Simulation summary

Crystal	System	Theory	Remark	Result
amorphous Si3N4 with 4.3 NH2 and 4.3 NH per nm², carrying the product of N-H* + Ru(cymene)(chd) → N-Ru(cymene)(chd·H)*	reaction Ru(cymene)(chd·H)* + H2 → RuH(cymene)(chd·H)* + H* (with that H on an atom that held the fragment), 1.16 nm² supercell	r2SCAN+rVV10	its edge-sharing tetrahedra may be unusually reactive; one patch of a glass that a learned potential made; the reference surface relaxed to a lower form; the slab has a lower form; the surface rearranged as it relaxed	length of the new H-N bond in the product 1.03 Å; length of the new Ru-H bond in the product 1.65 Å
amorphous WO3 surface bearing 4.1 OH groups per square nanometer, a model of the native oxide on W metal	reaction O-H* + HfCl4 → O-HfCl3* + HCl at a full inhibitor layer of butylphosphonic acid (bound by BuPO3H2 + OH* → PC4H10O3* + H2O; 1.4 per nm²), 1.46 nm² supercell	r2SCAN+rVV10	one patch of a glass that a learned potential made	Bader charge of the reacting H atom at the transition state 0.50 e; Bader charge of the reacting Hf atom at the transition state 2.54 e; Bader charge of the reacting Cl atom at the transition state -0.54 e
amorphous SiO2 with 4.1 OH/nm²	MoO2Cl2 adsorbed on a full inhibitor layer of phenol (bound by phenol + OH* → C6H5O* + H2O; 4.1 per nm²), less one molecule per cell,, 1.45 nm² supercell	transition-state theory on ωB97M-V//r2SCAN+rVV10	not checked against measurements; one patch of a glass that a learned potential made; the slab has a lower form; with estimated vibrations	log10 of the rate constant of molecular desorption in s⁻¹ (250 °C) 12.0; log10 of the rate constant of molecular desorption in s⁻¹ (400 °C) 13.0
OH-terminated hexagonal La2O3(0001) at a coverage of 10.0 OH nm⁻²	reaction O-H* + Hf(NMe2)4 → O-Hf(NMe2)3* + HNMe2 (Hf(NMe2)4 = tetrakis(dimethylamido)hafnium) at a full inhibitor layer of butanethiol (bound by BuSH + OH* → C4H9S* + H2O; 5.8 per nm²), surface cell area 1.20 nm², p = 10 Pa	transition-state theory on rev-vdW-DF2//r2SCAN+rVV10	not checked against measurements; from a constrained structure, not a true saddle; the final products' energy is unknown; the slab has a lower form; the surface has many forms, and lower ones may exist; with estimated vibrations	log10 of the net rate per site in s⁻¹, ignoring competing reactions (150 °C) -138.2; log10 of the net rate per site in s⁻¹, ignoring competing reactions (250 °C) -113.3; log10 of the net rate per site in s⁻¹, ignoring competing reactions (350 °C) -96.4
4H-SiC(0001), with one OH on each top Si atom	reaction O-H* + RuCp2 → O-Ru(C5H5)* + CpH (RuCp2 = bis(cyclopentadienyl)ruthenium), 0.98 nm² cell, gas at 10 Pa	transition-state theory on optB88-vdW//r2SCAN+rVV10	r2SCAN+rVV10 missed its lab check on sticking probabilities; a lower path may exist; on the hexagonally stacked one of this polytype's two terraces	Arrhenius activation energy of the reaction from the adsorbed state (250 °C) 2.69 eV; log10 of the rate constant of the reaction from the adsorbed state in s⁻¹ (250 °C) -13.5; log10 of the reverse rate constant in s⁻¹ (250 °C) -0.4; log10 of the reaction probability per collision (250 °C) -24.6
bare TiN(100)	reaction [C4H10O3Si]H* + RuO4 → [C4H10O3Si]ORuO2(OH)* at a full inhibitor layer of butyltrihydroxysilane (bound by Si(nBu)(OH)3 → SiC4H11O3* + ½ H2; 5.6 per nm²), 1.78 nm² cell, gas at 10 Pa	transition-state theory on r2SCAN+rVV10	not checked against measurements; with estimated vibrations	Arrhenius activation energy of the reaction from the adsorbed state (250 °C) 1.15 eV; log10 of the prefactor of the reaction from the adsorbed state in s⁻¹ (250 °C) 10.8; log10 of the rate constant of the reaction from the adsorbed state in s⁻¹ (250 °C) -0.3; log10 of the reverse rate constant in s⁻¹ (250 °C) -8.0; log10 of the reaction probability per collision (250 °C) -10.6
bare Ru(10-10)	reaction Ru(EtCp)2 → Ru(EtCp)* + EtCp* (Ru(EtCp)2 = bis(ethylcyclopentadienyl)ruthenium), 0.92 nm² cell, gas at 10 Pa	transition-state theory on rev-vdW-DF2//r2SCAN+rVV10	this method missed its lab check on sticking probabilities; a higher saddle may lie on the way; crowded by its periodic images; its electronic state is in doubt; r2SCAN+rVV10's magnetism here may be an artefact; the adsorbed molecule has a nearly broken bond; the saddle may be that of another motion; with estimated vibrations	log10 of the rate constant of the reaction from the adsorbed state in s⁻¹ (250 °C) 5.5
clean tungsten (110) surface	reaction Al(iBu)3 → Al(iBu)2* + iBu* (Al(iBu)3 = triisobutylaluminium) at a full inhibitor layer of (dimethylamino)trimethylsilane (bound by SiMe3(NMe2) → SiC5H14N* + ½ H2; 2.0 per nm²), surface cell area 1.48 nm², p = 10 Pa	transition-state theory on r2SCAN+rVV10	not checked against measurements; from a constrained structure, not a true saddle; the inhibitors move aside, over an unknown barrier; the product can fall back, so it assumes a further step that takes 1 s; with estimated vibrations	log10 of the net rate per site in s⁻¹, ignoring competing reactions (150 °C) -22.3; log10 of the net rate per site in s⁻¹, ignoring competing reactions (250 °C) -21.2; log10 of the net rate per site in s⁻¹, ignoring competing reactions (350 °C) -20.4
wurtzite-type CoO(0001) surface with a bridging OH coverage of 5.7 nm⁻² (model of the native oxide of Co)	reaction O-H* + Ru(tmm)(CO)3 → O-Ru(CO)3(tmm·H)* (Ru(tmm)(CO)3 = tricarbonyl(trimethylenemethane)ruthenium) at a full inhibitor layer of butylphosphonic acid (bound by BuPO3H2 → PC4H10O3* + H*; 2.8 per nm²), 1.40 nm² supercell	r2SCAN+rVV10	a surface atom is drawn up, over an unknown barrier; an unconfirmed saddle; other bonds change too	Bader charge of the reacting O atom at the transition state -1.21 e; Bader charge of the reacting H atom at the transition state 0.60 e; Bader charge of the reacting Ru atom at the transition state 0.97 e; Bader charge of the reacting C atom at the transition state -0.07 e
amorphous Al2O3 with 7.2 OH per nm²	reaction O-H* + MoO2(acac)2 → O-MoO2(acac)* + Hacac (MoO2(acac)2 = bis(acetylacetonato)dioxomolybdenum) at a full inhibitor layer of acetylacetone (enol) (bound by Hacac + OH* → C5H7O2* + H2O; 3.6 per nm²), less one molecule per cell,, 1.11 nm² cell, gas at 10 Pa	transition-state theory on optB88-vdW//r2SCAN+rVV10	not checked against measurements; from a constrained structure, not a true saddle; one patch of a glass that a learned potential made; the inhibitors move aside, over an unknown barrier; the slab has a lower form; the top may be a constrained point on the way into the layer; with estimated vibrations	log10 of the reverse rate constant in s⁻¹ (250 °C) 6.1; log10 of the reaction probability per collision (250 °C) -7.4
hydroxylated monoclinic HfO2(-111), with 2.3 terminal OH and 2.3 bridging OH per nm²	reaction O-H* + HfCl4 → O-HfCl3* + HCl at a full inhibitor layer of aniline (bound by aniline + OH* → C6H6N* + H2O; 4.6 per nm²), less one molecule per cell,, 1.31 nm² cell	HSE06-D3(BJ)//r2SCAN+rVV10	not checked against measurements	transition-state energy (relative to the separated reactants) -0.01 eV; activation barrier (from the adsorbed state) 0.78 eV; shift of the transition-state energy by the inhibitor (inhibited less uninhibited surface, each at its best site) 2.65 eV; reaction energy (from the separated reactants to the adsorbed products) -0.07 eV; reaction energy (from the separated reactants to the separated products) -0.63 eV
clean cobalt (0001) surface	reaction [C4H9S]* + MoCl5 → Cl* + [C4H9S]MoCl4 at a full inhibitor layer of butanethiol (bound by BuSH → C4H9S* + ½ H2; 6.1 per nm²), 1.47 nm² supercell	optB88-vdW//r2SCAN+rVV10	not checked against measurements	reaction energy (from the separated reactants to the adsorbed products) -0.40 eV
AlN(0001) with 75% of the surface Al atoms bearing NH2 and 25% bearing NH3	reaction Mo(PhEt)2 → Mo(PhEt)* + PhEt (Mo(PhEt)2 = bis(ethylbenzene)molybdenum), surface cell area 1.00 nm², p = 10 Pa	transition-state theory on optB88-vdW//r2SCAN+rVV10	r2SCAN+rVV10 missed its lab check on sticking probabilities; a higher saddle may lie on the way; a lower path may exist; a structure isn't fully relaxed; an unconfirmed saddle; from a constrained structure, not a true saddle; the polar slab has an unscreened field	log10 of the net rate per site in s⁻¹, ignoring competing reactions (150 °C) -10.2; log10 of the net rate per site in s⁻¹, ignoring competing reactions (250 °C) -8.2; log10 of the net rate per site in s⁻¹, ignoring competing reactions (350 °C) -6.8
clean copper (111) surface	reaction [C3H7O]* + Ru(EtCp)2 → EtCp* + [C3H7O]Ru(EtCp) (Ru(EtCp)2 = bis(ethylcyclopentadienyl)ruthenium) at a full inhibitor layer of isopropanol (bound by iPrOH → C3H7O* + ½ H2; 3.4 per nm²), less one molecule per cell,, surface cell area 1.48 nm², p = 10 Pa	transition-state theory on rev-vdW-DF2//r2SCAN+rVV10	not checked against measurements; a lower path may exist; an inhibitor lifts off the surface, over an unknown barrier; from a constrained structure, not a true saddle; the true top may be higher; with estimated vibrations	log10 of the rate constant of the reaction from the adsorbed state in s⁻¹ (250 °C) -15.7
H-terminated Ge(100)-(2×1), one H per surface dimer atom	reaction Ge-H* + SiHCl3 → Ge-Cl* + SiH2Cl2, surface cell area 1.28 nm², p = 10 Pa	transition-state theory on r2SCAN+rVV10	this method missed its lab check on sticking probabilities	Arrhenius activation energy of the reaction from the adsorbed state (250 °C) 1.40 eV; log10 of the prefactor of the reaction from the adsorbed state in s⁻¹ (250 °C) 12.5; log10 of the rate constant of the reaction from the adsorbed state in s⁻¹ (250 °C) -1.0; log10 of the reverse rate constant in s⁻¹ (250 °C) 0.7; log10 of the reaction probability per collision (250 °C) -15.1
chlorine-terminated silicon (100) (2×1, one chlorine per dimer atom) compared to amorphous SiO2 with 4.1 OH groups per square nanometer	initial uptake of tricarbonyl(trimethylenemethane)ruthenium with no inhibitor, precursor gas at 10 Pa	transition-state theory on optB88-vdW//r2SCAN+rVV10 (no better than guessing on published processes)	r2SCAN+rVV10 missed its lab check on sticking probabilities; first steps on ideal surfaces, not a film's selectivity; one patch of a glass that a learned potential made; the limits are for a further step that takes 1 s or no time; the reference surface relaxed to a lower form; the slab has a lower form; this approach missed its lab check on selectivity	lower limit of log10 of the uptake rate on Cl-terminated Si over that on SiO2 (250 °C) -11.2; lower limit of log10 of the uptake rate on Cl-terminated Si over that on SiO2 (350 °C) -8.9; upper limit of log10 of the uptake rate on Cl-terminated Si over that on SiO2 (250 °C) -8.9; upper limit of log10 of the uptake rate on Cl-terminated Si over that on SiO2 (350 °C) -5.0